{"formula": "TiTaNb2N4", "sg": "No. 156", "case": "neutral V_Ta, 32-atom host supercell", "xc": "optB88-vdW", "density of states within about 0.4 eV of the Fermi level [states/eV per atom]": 0.372}
{"formula": "L12 ScPt3", "xc": "r²SCAN", "density of states within about 0.4 eV of the Fermi level [states/eV per atom]": 0.570}
{"formula": "InFe3O4Cl4", "case": "two-dimensional crystal", "xc": "r²SCAN", "remark": "not the ground state; doubtful", "density of states within about 0.4 eV of the Fermi level [states/eV per atom]": 0.181, "spin polarisation near the Fermi level [%]": -43.89}
{"formula": "MgAl2", "sg": "No. 65", "case": "neutral V_Al (site 3 of 3), 36-atom host supercell", "xc": "r2SCAN+rVV10", "density of states within about 0.4 eV of the Fermi level [states/eV per atom]": 0.395}
{"formula": "WVGe4", "sg": "No. 22", "xc": "r²SCAN", "density of states within about 0.4 eV of the Fermi level [states/eV per atom]": 0.259, "spin polarisation near the Fermi level [%]": -19.16, "largest spin moment on one atom [μB]": 1.040}
{"formula": "Ta5NbN6", "sg": "Cm", "case": "Zr substituting for Ta (site 4 of 4), 1 in 10", "xc": "GGA-PBEsol", "density of states within about 0.4 eV of the Fermi level [states/eV per atom]": 0.096}
{"formula": "PdNi", "sg": "No. 166", "case": "Cd_Pd, doped with 25% cadmium", "xc": "r²SCAN", "density of states within about 0.4 eV of the Fermi level [states/eV per atom]": 0.881, "spin polarisation near the Fermi level [%]": -56.87, "net spin moment of the cell [μB]": 3.844, "largest spin moment on one atom [μB]": 0.979}
{"formula": "Fe5PtNi4", "sg": "No. 10", "case": "Cu_Ni (next to 8 Fe, 3 Ni and 1 Pt), doped with 25% copper", "xc": "GGA-PBE", "density of states within about 0.4 eV of the Fermi level [states/eV per atom]": 0.771, "spin polarisation near the Fermi level [%]": -48.28, "net spin moment of the cell [μB]": 15.65, "largest spin moment on one atom [μB]": 2.710}